Calculated properties

crystal, space group, theory, result
Al3CuAs2Se2, P-4m2, r²SCAN, net magnetic moment μ 0.0 μB/atom
Ga4PbO8, C2/m, HSE, theoretical band gap 3.0 eV